First-principles data

1. intermetallic Hf3TaFe8 (P3m1): GGA-PBE atomic volume 13.8 Å3/atom
2. SiO2 (Pna2_1), [100], [010] shear strain component = +2.25%: MACE-MPA-0 (machine-learned potential) elastic strain energy 0.616 meV/atom, τ 0.565 GPa